DFT results

DFT-HSE06 gives neutral V(Ir) (next to 12 Ir) in AlIr₇ (Fm3̄m, No. 225) (32-atom simulation cell) an electronic density of states near the Fermi level (within about 0.4 eV) of 0.491 states/eV per atom.
DFT-HSE06 gives Ni(Cu) in Al₄Cu₄La₃ (I4̄2m, No. 121) (1 in every 12 substituted) an electronic density of states near the Fermi level (within about 0.4 eV) of 0.470 states/eV per atom.
DFT-HSE06 predicts that AsMo₃P₂ (R32, No. 155) has an electronic density of states near the Fermi level (within about 0.4 eV) of 0.324 states/eV per atom.
DFT-HSE06 gives neutral Zn(La) in AlLa₂Pt₄Zn₃ (P4̄m2, No. 115) (30-atom simulation cell) an electronic density of states near the Fermi level (within about 0.4 eV) of 0.419 states/eV per atom.